Computed values

With r2SCAN, we obtain for a neutral vacant Pd site (Va_Pd) in YPdAl₅ (space group P4/mmm, #123) (28-atom cell) a density of states within about 0.4 eV of the Fermi level of 0.294 states/eV per atom.
With r2SCAN, we obtain for the (100) face of LaGa₂Al₄ (space group Cmmm, #65) (10.6 Å film) a work function of 4.0 eV.
With PET-OMAD-S (machine-learned potential), we obtain for Zn₂SnGeN₄ (space group Pmn2₁, #31) a volume of 12 Å³ per atom.
Calculations on Zr₂Mo₃Ge₄ (space group P2₁/c, #14) with vdW-DF2 yield a density of states within about 0.4 eV of the Fermi level of 0.678 states/eV per atom.
Calculations on the (001) face of Mn₂Co (space group I4₁/amd, #141) (10.4 Å film) with PBEsol (remark: not the ground state; doubtful: the cells may be in different spin or electronic states, so their differences needn't come from the stated change) yield a net moment of 0.6 μB per atom.
Calculations on Cu₄SiGeTe₆ (space group Cm, #8) with r2SCAN yield a mean distance from Ge to its 4 nearest neighbours of 2.671 Å and a mean distance from Si to its 4 nearest neighbours of 2.577 Å.
With r2SCAN, we obtain for the (110) face of V₄CrCo (space group P4/mmm, #123) (8.2 Å film) a work function of 4.6 eV.
Calculations on NbWGeSi3 (space group P4mm) with r2SCAN yield a density of states within about 0.4 eV of the Fermi level of 0.234 states/eV per atom.
Calculations on the (001) surface of Ta5Ru6Pt (space group Immm) (12.7 Å film) with optPBE-vdW yield a density of states within about 0.2 eV of the Fermi level of 0.688 states/eV per atom.
With PBEsol, we obtain for Ti₂NbNi₃Cu₃Al₃ (space group Imm2, #44) a volume of 13 Å³ per atom.
With mBJ, we obtain for Mg₂AgInS₄ (space group Fmm2, #42) a median energy of the optical transitions of 7.614 eV.
Calculations on a neutral native Ca interstitial (Caᵢ) in Ca₆MgGa (space group I4/mmm, #139) (32-atom cell) with r2SCAN (remark: doubtful: a label or description may not fit the structure that was computed) yield a density of states within about 0.4 eV of the Fermi level of 0.860 states/eV per atom.
With r2SCAN, we obtain for the (11-20) surface of Ru2IrCo4 (space group R3m) (6.5 Å film) (remark: doubtful) a work function of 4.5 eV.
Calculations on the (001) face of SrPt₂Zn₄ (space group P4₂/mnm, #136) (10.3 Å film) with PBEsol yield a density of states within about 0.2 eV of the Fermi level of 0.325 states/eV per atom.
With HSE06, we obtain for SrCaAg (space group I4mm, #107) a density of states within about 0.2 eV of the Fermi level of 0.692 states/eV per atom.
With HSE06, we obtain for the (010) face of HfAu₅ (space group C2/m, #12) (7.9 Å film) a work function of 4.6 eV.
With BEEF-vdW, we obtain for Lu replacing Mn (Lu_Mn) in full-Heusler Co₂MnGa (1 in 8) (remark: doubtful: it includes the strain energy of another functional's geometry) a substitution energy of 0.4 eV.
With HISS, we obtain for a film, in (110) orientation, of Co₂PtAl₃ (about 8 Å thick (on the ordered crystal's own axes), with Ru for the outermost Al) a density of states within about 0.2 eV of the Fermi level of 0.250 states/eV per atom, a spin polarisation near the Fermi level of 37.95 % and a largest spin moment on one atom of 2.117 μB.
Calculations on the (0001) face of FeCuO₃ (space group R3̄, #148) (4.5 Å film) with r²SCAN+rVV10 (remark: not the ground state; doubtful: it includes the strain energy of another functional's geometry) yield a surface energy of 0.8 J/m².
Calculations on In replacing Ti (In_Ti) (site 2 of 2) in ZnPbTi₄N₂ (space group P6̄m2, #187) (1 in 16) with rVV10 yield a density of states within about 0.4 eV of the Fermi level of 0.622 states/eV per atom.
Calculations on the (110) face of Y₄RuPt₃ (space group P4/mmm, #123) (12.1 Å film) with optPBE-vdW yield a density of states within about 0.2 eV of the Fermi level of 0.627 states/eV per atom.
With r²SCAN+SOC, we obtain for the (010) surface of Sr3Mg2Au3Sn (space group Amm2) (6.7 Å film) (remark: doubtful: it includes the strain energy of another functional's geometry) a surface energy of 0.8 J/m².
Calculations on Sb replacing Os (Sb_Os) in Cs₂K₂OsO₄ (space group C2/m, #12) (1 in 4) with SCAN+rVV10 yield a net spin moment of the cell of 7 μB and a largest spin moment on one atom of 1.306 μB.
With r2SCAN, we obtain for the (112̄0) face of Ti₄InSiC₂ (space group P6̄m2, #187) (6.1 Å film) a surface energy of 2.3 J/m².